First-principles data

Calculations on the (1 9 0) surface plane of orthorhombic Pt₃PbSb₂ (Cmcm) with r2SCAN yield a surface energy per unit area of 0.71 J m⁻².